At the r2SCAN meta-GGA level, La3N2Cl [P63/mmc] shows a unscreened plasma energy of free electrons of 3.06 eV, a least unscreened plasma energy over polarisations of 0.70 eV, a lowest plasmon of 11.47 eV, a plasmonic quality −ε1/ε2 at 633 nm of 0.58, a sunlight absorbed by an opaque piece of 56 % and a daylight through a 10 nm film of 83 %.
According to r2SCAN meta-GGA, Y2Ga8Al [P4/mmm] has a unscreened plasma energy of free electrons of 5.64 eV, a least unscreened plasma energy over polarisations of 5.52 eV, a lowest plasmon of 14.11 eV, a plasmonic quality −ε1/ε2 at 633 nm of 0.67, a sunlight absorbed by an opaque piece of 24 % and a daylight through a 10 nm film of 14 %.
At the r2SCAN meta-GGA level, Ti2GaC MAX phase [P63/mmc] shows a unscreened plasma energy of free electrons of 3.89 eV, a least unscreened plasma energy over polarisations of 1.95 eV, a lowest plasmon of 16.62 eV, a sunlight absorbed by an opaque piece of 48 %, a daylight through a 10 nm film of 23 % and a width of hyperbolic range of 0.00 eV.
According to r2SCAN meta-GGA, ZnF3 [R-3c] has a unscreened plasma energy of free electrons of 1.63 eV, a least unscreened plasma energy over polarisations of 1.55 eV, a lowest plasmon of 3.49 eV, a width of clear window above plasmon of 7.43 eV, a plasmonic quality −ε1/ε2 at 633 nm of 0.59 and a sunlight absorbed by an opaque piece of 51 %.
At the r2SCAN meta-GGA level, SrMgAuGe2 [I-4m2] shows a unscreened plasma energy of free electrons of 4.52 eV, a lowest plasmon of 13.47 eV, a sunlight absorbed by an opaque piece of 51 %, a daylight through a 10 nm film of 33 %, a width of hyperbolic range of 0.00 eV and a mean interband ε2 from 800 to 2500 nm of 12.
According to r2SCAN meta-GGA, LiHfSnS4 [Imma] has a unscreened plasma energy of free electrons of 2.53 eV, a least unscreened plasma energy over polarisations of 1.83 eV, a lowest plasmon of 1.14 eV, a width of clear window above plasmon of 0.61 eV, a sunlight absorbed by an opaque piece of 73 % and a daylight through a 10 nm film of 60 %.
According to r2SCAN+rVV10, BaLaIr [R-3m] has a unscreened plasma energy of free electrons of 2.63 eV, a least unscreened plasma energy over polarisations of 2.33 eV, a lowest plasmon of 10.55 eV, a sunlight absorbed by an opaque piece of 54 %, a daylight through a 10 nm film of 43 % and a width of hyperbolic range of 0.00 eV.
At the r2SCAN meta-GGA level, Pd8AlBi2 [C2/m] shows a unscreened plasma energy of free electrons of 4.22 eV, a least unscreened plasma energy over polarisations of 4.00 eV, a plasmonic quality −ε1/ε2 at 633 nm of 0.40, a sunlight absorbed by an opaque piece of 36 %, a daylight through a 10 nm film of 25 % and a width of hyperbolic range of 0.00 eV.
At the r2SCAN meta-GGA level, BaCa2Au2 [Cmc21] shows a unscreened plasma energy of free electrons of 2.41 eV, a least unscreened plasma energy over polarisations of 2.13 eV, a lowest plasmon of 8.57 eV, a plasmonic quality −ε1/ε2 at 633 nm of 1.2, a sunlight absorbed by an opaque piece of 35 % and a daylight through a 10 nm film of 52 %.
At the r2SCAN meta-GGA level, ScRuPtZn [Pmmm] shows a unscreened plasma energy of free electrons of 4.84 eV, a least unscreened plasma energy over polarisations of 4.05 eV, a lowest plasmon of 12.67 eV, a sunlight absorbed by an opaque piece of 44 %, a daylight through a 10 nm film of 18 % and a width of hyperbolic range of 0.00 eV.
At the r2SCAN meta-GGA level, Y2Mg3In4 [Cmce] shows a unscreened plasma energy of free electrons of 3.38 eV, a least unscreened plasma energy over polarisations of 2.65 eV, a lowest plasmon of 11.90 eV, a plasmonic quality −ε1/ε2 at 633 nm of 0.27, a sunlight absorbed by an opaque piece of 36 % and a daylight through a 10 nm film of 20 %.
According to r2SCAN meta-GGA, ZrNb2Al [P4/mmm] has a unscreened plasma energy of free electrons of 4.38 eV, a least unscreened plasma energy over polarisations of 3.88 eV, a lowest plasmon of 17.91 eV, a plasmonic quality −ε1/ε2 at 633 nm of 0.00, a sunlight absorbed by an opaque piece of 38 % and a daylight through a 10 nm film of 16 %.